Simulation summary

[one-shot HSE06 on r2SCAN+rVV10 orbitals and geometries] slab model of the tetragonal Hf0.5Zr0.5O2 (101) surface (P42/nmc, free-standing, 5 cation layers), indexed on a 3.6 × 3.6 × 5.2 Å cell, Hf and Zr in alternate planes, 1×2 cell, bare (remark: not checked against measurements; the k-mesh can miss a band edge): EEA from the bulk CB edge on the high-vacuum-level side of the film = 2.27 eV, Eea relative to the bulk conduction-band edge (face with the lower vacuum energy) = 2.24 eV
[ωB97M-V//ωB97X-D3(BJ)] reaction NbO2Cl(g) + e⁻ → NbOCl(g) + O⁻(g) (remark: not checked against measurements; unsure, as CCSD(T) disagrees): minimum energy thermochemically required for the reaction at 0 K = 5.13 eV
[transition-state theory on optB88-vdW//r2SCAN+rVV10] pristine Cu(111), reaction HfCp(OMe)3 → Hf(OMe)3* + C5H5* (HfCp(OMe)3 = (cyclopentadienyl)trimethoxohafnium), 0.88 nm² cell, gas at 10 Pa (remark: r2SCAN+rVV10 missed its lab check on sticking probabilities; crowded by its periodic images; with estimated vibrations): activation energy for reaction out of the adsorbed state from the Arrhenius equation at 250 °C = 0.79 eV, log10 of the surface reaction rate constant relative to the adsorbed state, k in s⁻¹, T = 250 °C = 5.0, log10 of the reverse rate constant in s⁻¹ at 250 °C = 2.8, log₁₀ of the forward reaction rate per surface site (s⁻¹) at 250 °C, back reaction ignored = -1.7
[PBE0-D3(BJ)/SMD//B3LYP-D4] aqueous Ge-O scission with the HF/H3O⁺ pair as the etchant (GeF3-OGe(OH)3 cluster for GeO2), 3 further explicit waters, etchant at 1 mol/L, its parts already together, an alternative to the lowest path found, associative path (remark: this method missed its lab check; rough, as a constrained structure stands in for a saddle): ΔG‡(25 °C, largest rise from reactants or any earlier minimum) = 36.9 kJ/mol
[HSE06 (relaxed in HSE06)] interstitial hydrogen in amorphous indium gallium zinc oxide (In:Ga:Zn = 5:1:3) (remark: a learned potential made the glass; not checked against measurements; in r2SCAN it would probably ionise first at some sites; a larger cell would probably lower r2SCAN's barrier at some sites): std. dev. of the lowest single-hop energy barrier over sites, H migration among metal sites, charge state -1 = 0.34 eV
[r2SCAN with semicore states] amorphous mixed oxide of indium, gallium and zinc in the atomic proportions 2:3:1, O atom (bonded to 1 In, 2 Ga and 1 Zn at 1.82 to 2.29 Å), defect-free, quenched sample 2 (remark: such values missed their lab check; a learned potential made the glass): nuclear quadrupole coupling constant C_Q of ¹⁷O = -3.67 MHz
[HSE06 (partly with r2SCAN force constants) + T-matrix and Boltzmann transport] wurtzite AlN (P63mc), Sb on Al's site, charge +2, no free-carrier scattering, 1e20 defects/cm³, averaged over directions (remark: the same calculation in r2SCAN missed its lab check on dopants that give free carriers; the defect's scattering is probably a little low): phonon thermal conductivity at 300 K with mean free paths limited to 20 nm by boundary scattering = 27.9 W/mK, phonon thermal conductivity at 300 K with mean free paths limited to 100 nm by boundary scattering = 54.9 W/mK, phonon thermal conductivity at 300 K with mean free paths limited to 1000 nm by boundary scattering = 83.1 W/mK
[ωB97M-V//ωB97X-D3(BJ)] gaseous Ru(chd)(CO), name: carbonyl(1,3-cyclohexadiene)ruthenium: ground state multiplicity M = 1
[ωB97M-V//ωB97X-D3(BJ)] gas-phase dissociative electron attachment e⁻ + Ga(CH2tBu)Cl2 → GaCl2⁻ + CH2tBu (remark: not checked against measurements): minimum energy thermochemically required for the reaction at 0 K = 0.05 eV
[ωB97M-V//r2SCAN+rVV10] octamethylcyclotetrasiloxane adsorbed on hydroxylated α-Al2O3(0001), with 15.3 bridging OH per nm², coverage 0.73 per nm², intact (remark: not checked against measurements): energy of adsorption, negative when adsorption is favorable = -1.13 eV
[LAK + Boltzmann transport with a constant mean free path] MgOs3B4 (Cmcm), r2SCAN structure, axes a < c < b (remark: the same calculation in r2SCAN missed its lab check; so anisotropic that a polycrystal's value can lie far from the mean): weak-field ordinary Hall coefficient at 295 K with the magnetic field along the a axis = -2.70 ×10⁻¹⁰ m³/C, ordinary low-field Hall coefficient RH for B ∥ b at 295 K (negative for electrons) = 2.07 ×10⁻¹⁰ m³/C, ordinary weak-field Hall coefficient at 295 K with the field along the c axis (negative for electron-like carriers) = -0.295 ×10⁻¹⁰ m³/C, low-field ordinary Hall constant at 295 K, averaged over field directions (positive if hole-like) = -0.309 ×10⁻¹⁰ m³/C
[r2SCAN molecular dynamics] HfO2, recoiling O atom, monoclinic baddeleyite structure, axes a < b < c, β = 99°, bonded to 3 Hf, 192-atom cell at 0 K, kicked along [-1 -0.35 0.36], 68° from pointing at a bonded neighbour, on a line that passes 0.8 Å from the Hf atom 3.5 Å ahead, one trajectory after a recoil of 35.7 eV: kinetic energy of the primary knock-on atom at 312.26 fs = 0.05 eV, kinetic energy of the primary knock-on atom at 469.75 fs = 0.03 eV
[LC-ωPBE-D3(BJ)/SMD//B3LYP-D4] aqueous cleavage of the B-N bond of B(NH2)(OH)-NHB(NH2)2 (a cluster model of boron nitride) by HF with H3O⁺, 3 further explicit waters, etchant at 1 mol/L, its parts already together, associative path (remark: this method missed its lab check; probably overstates the barrier, as another protonated group would leave first; rough, as its top isn't a saddle): ΔG‡(25 °C, largest rise from reactants or any earlier minimum) = 75.7 kJ/mol, log10 k (Eyring, per bond, k in s⁻¹, 25 °C, 1 M preassociated etchant) = -0.5
[r2SCAN+rVV10] ZrSiO4 glass, one He atom, at one cell's bottleneck, in a ring of 3 Zr, 2 Si and 5 O atoms, centred 1.99 Å from the nearest atom of the undisturbed glass, closest contact He to O 2.15 Å, at the transition state (remark: a learned potential made the glass): highest harmonic frequency from the guest-only partial Hessian = 640 1/cm, 2nd largest harmonic wavenumber of the guest species with the host immobilized = 360 1/cm
[r2SCAN+rVV10] H2S/W2N(001) (clean surface, tetragonal β-Mo2N-type phase), coverage 0.68 per nm², intact (remark: this method missed its lab check; the clean slab may have lower forms; the surface is metastable, as it has a lower form; at best metastable, as a reacted form is lower in r2SCAN+rVV10; a bond of the surface opens): energy of adsorption, negative when adsorption is favorable = -1.17 eV
[r2SCAN+rVV10] pristine W(110), reaction [C5H7O2]* + MoOCl4 → Cl* + [C5H7O2]MoOCl3* at a full inhibitor layer of acetylacetone (enol) (bound by Hacac → C5H7O2* + ½ H2; 2.7 per nm²), 1.48 nm² cell (remark: other bonds change too): reacting Mo–O bond distance at the saddle point = 2.10 Å, reacting Mo–Cl bond distance at the saddle point = 3.18 Å, reacting Cl–W bond distance at the saddle point = 2.40 Å
[PBEsol + Boltzmann transport with a constant mean free path] TiNiSi-type LaPdSn, r2SCAN structure, axes b < a < c (remark: the same calculation in r2SCAN missed its lab check): nH(295 K) from the magnitude of the mean Hall coefficient = 4.76 ×10²² cm⁻³, Hall mobility μH at 295 K per nanometer of mean free path = 0.656 cm²/Vs
[r2SCAN-D4//ωB97X-D3(BJ)] gaseous TaCl, name: tantalum monochloride (remark: the singlet is spin-contaminated, so the true gap is probably about twice this; a ground state's spin is unsure): ΔE(triplet → singlet) excluding zero-point energy = -0.01 eV
[ωB97X-D3(BJ)] gaseous AuCl(PMe3)⁻, doublet, in loosely held pieces, anion of: chloro(trimethylphosphine)gold (remark: the ion is at best metastable): zero-point vibrational energy = 3.118 eV
[LAK ΔSCF on r2SCAN geometries] amorphous InGaZnO4 (cooled at 3 K/ps), Zn atom (neighbours O at 1.95, 1.98, 2.04 and 2.08 Å; nearest metal Ga at 3.18 Å), defect-free, quenched sample 8 (remark: not checked against measurements; a learned potential made the glass): Zn 2p XPS binding energy shift vs. the mean over Zn atoms in the defect-free film = 0.11 eV
[r2SCAN-D4//ωB97X-D3(BJ)] gaseous MoH, name: molybdenum monohydride (remark: not checked against measurements): vertical IE = 7.92 eV, adiabatic ionisation energy = 7.92 eV, vertical electron affinity = 0.35 eV
[PBE0-D3(BJ)/SMD//B3LYP-D4] the aqueous cleavage of the Si-Si bond of SiH3-SiH3 (a cluster model of silicon) by F⁻ with NH4⁺, 3 further explicit waters, etchant at 1 mol/L, its parts already together, associative path (remark: this method missed its lab check; no saddle was found, so a constrained structure stands in for it): relative Gibbs energy of TS2 (Si-Si cleavage, 25 °C, separated reactants = 0) = 95.9 kJ/mol, relative Gibbs energy of the third transition state (Si-O bond formation, 25 °C, separated reactants = 0) = 103.1 kJ/mol
[rev-vdW-DF2] P in place of one N atom 2.1 Å below the TiN(100) surface (remark: this method missed its lab check on pure metals): substitution energy (P taken from gaseous PH3 minus 3/2 H2, N returned to gaseous NH3 minus 3/2 H2) = 3.37 eV, segregation energy relative to the equivalent site 4.3 Å below the surface (negative if this site is favored) = -0.08 eV
[optB88-vdW//rev-vdW-DF2] anti-NiAs-type niobium nitride (remark: not checked against measurements): E_form = -1.30 eV atom⁻¹; vs expt.: NbN (phase not stated): formation enthalpy -56.2 kcal/mol, or -1.22 eV/atom (298 K)